DFT results

α-AgSbS<sub>2</sub> [C2/c, monoclinic], Sb-on-Ag antisite defect, crystallographic site 4e, x/a = 0, y/b = 0.49, z/c = 0.25 by r2SCAN with HSE06 band edges => (+2/0) CTL above the VBM 1.08 eV, (+2/0) CTL below the CBM 1.04 eV, (0/-1) CTL above the VBM 1.64 eV, (0/-1) CTL below the CBM 0.48 eV, (-1/-2) CTL above the VBM 1.65 eV, (-1/-2) CTL below the CBM 0.47 eV
zircon-type ZrSiO<sub>4</sub>, N-on-O substitution adjacent to an Y-on-Zr substitution by PBE0 (remark: N_O–Y_Zr(+4) may not be converged; the host may rearrange around N_O–Y_Zr(+1); the host may rearrange around N_O–Y_Zr(+4)) => (+4/+1) CTL above the VBM 1.75 eV
4H-SiC [P6<sub>3</sub>mc, hexagonal], B-on-C substitution adjacent to a Be-on-Si substitution by HSE06 (remark: B_C–Be_Si(+3) can rearrange into a lower defect; B_C–Be_Si(+2) can rearrange into a lower defect; B_C–Be_Si(+2) has rearranged away from the named sites; B_C–Be_Si can rearrange into a lower defect) => (+3/+2) CTL above the VBM 0.29 eV, (+3/+2) CTL below the CBM 2.85 eV
CH<sub>10</sub>AlFN<sub>2</sub>O<sub>6</sub>P<sub>2</sub> [Cmcm, orthorhombic], vacancy on the H sublattice, Wyckoff site 8f, x = 0, y = 0.52, z = 0.63 by r2SCAN+rVV10 with HSE06 band edges => (+1/0) CTL above the VBM 1.26 eV, (+1/0) CTL below the CBM 6.08 eV, (0/-1) CTL above the VBM 4.04 eV, (0/-1) CTL below the CBM 3.30 eV
CaAcAgTe<sub>3</sub> [P2<sub>1</sub>/m, monoclinic], vacancy on the Ag sublattice by HSE06 (remark: further charges may be stable) => (0/-1) CTL above the VBM 0.04 eV, (0/-1) CTL below the CBM 1.44 eV
Zn2WO4 [C2/c], W on Zn's site by DD-RSH-CAM => (+3/+2) CTL above the VBM 0.04 eV, (+3/+2) CTL below the CBM 2.07 eV, (+2/+1) CTL above the VBM 0.61 eV, (+2/+1) CTL below the CBM 1.50 eV, (+1/0) CTL above the VBM 0.74 eV, (+1/0) CTL below the CBM 1.37 eV
In<sub>2</sub>GeS<sub>4</sub> [Pnma, orthorhombic], N-on-S substitution, crystallographic site 4c, frac. coords. [0.09, 0.25, 0.45] by HSE06 => (+1/-1) CTL above the VBM 0.50 eV, (+1/-1) CTL below the CBM 0.79 eV
beta-Ga<sub>2</sub>O<sub>3</sub>, interstitial Cr by HSE06 (remark: further charges may be stable) => (+4/+3) CTL above the VBM 0.53 eV, (+4/+3) CTL below the CBM 3.67 eV, (+3/+1) CTL above the VBM 3.66 eV, (+3/+1) CTL below the CBM 0.55 eV, (+1/0) CTL above the VBM 4.02 eV, (+1/0) CTL below the CBM 0.19 eV
AgZnVO<sub>4</sub> [I-4, tetragonal], Mo-on-vanadium substitution by r2SCAN with HSE06 band edges (remark: further charges may be stable) => (+1/0) CTL above the VBM 2.85 eV, (+1/0) CTL below the CBM 0.92 eV
zinkosite (ZnSO<sub>4</sub>), C-on-O substitution, 8d: 0.12, 0.07, 0.33 by HSE06 (remark: By its imaginary polar vibration the perfect crystal would distort at 0 K, and these numbers are for the undistorted form) => (+2/+1) CTL above the VBM 2.92 eV, (+2/+1) CTL below the CBM 3.31 eV, (+1/0) CTL above the VBM 3.12 eV, (+1/0) CTL below the CBM 3.11 eV, (0/-2) CTL above the VBM 3.86 eV, (0/-2) CTL below the CBM 2.37 eV
Cu2MgSiSe4 [Pmn21], Mg on Si's site by r2SCAN with HSE06 band edges => (0/-1) CTL above the VBM 0.10 eV, (0/-1) CTL below the CBM 2.00 eV, (-1/-2) CTL above the VBM 0.47 eV, (-1/-2) CTL below the CBM 1.63 eV
1T-SnSe<sub>2</sub> [P-3m1, trigonal], interstitial H by HSE06 => (+1/0) CTL above the VBM 1.28 eV, (+1/0) CTL below the CBM 0.02 eV